We ran r2SCAN meta-GGA on Li2(BH4)Br [Pna21] and found that its calculated band gap is 6.64 eV.

We ran r2SCAN meta-GGA on Sc3P [Pnma] and found that its calculated band gap is 0.00 eV.

We ran r2SCAN meta-GGA on the sodium silver tantalum oxide Na2AgTaO4 [P2/c, monoclinic] and found that its calculated band gap is 2.47 eV.

When the lithium magnesium palladium oxide Li2MgPdO3 [Pmmm, orthorhombic] is calculated with r2SCAN meta-GGA, the calculated band gap is 1.44 eV.

When the lithium yttrium chloride LiYCl4 [P4/nbm, tetragonal] is calculated with r²SCAN+D4, the calculated band gap is 4.65 eV.

We ran r2SCAN meta-GGA on the magnesium zirconium nitride MgZrN2 [R-3m, rhombohedral] and found that its calculated band gap is 1.45 eV.

When ZnP5S3 [P-1, triclinic] is calculated with HSE06 hybrid DFT, the calculated band gap is 1.47 eV.

When ordered SiI0.5Br0.5 [P3m1, trigonal] is calculated with r²SCAN+D4, the calculated band gap is 0.99 eV.

In experiments on Ho2S3 (monoclinic, P21/m), the band gap is 2.58 eV. When the holmium sulfide Ho2S3 [Immm, orthorhombic] is calculated with HSE06 hybrid DFT (remark: 4f levels left out), the calculated band gap is 2.47 eV.

We ran HSE06 hybrid DFT on Mn2SeS [P63/mmc] and found that its calculated band gap is 2.12 eV.

We ran r2SCAN meta-GGA on the potassium lithium tungsten oxide KLiWO4 [Cc, monoclinic] and found that its calculated band gap is 5.48 eV.

We ran HSE06 hybrid DFT on Cs2(N3)Cl [P4/mmm, tetragonal] and found that its calculated band gap is 5.16 eV.